Calculations on HgMg₂O₃ in R3̄m with GGA-PBEsol yield a formation energy of -2.0 eV/atom.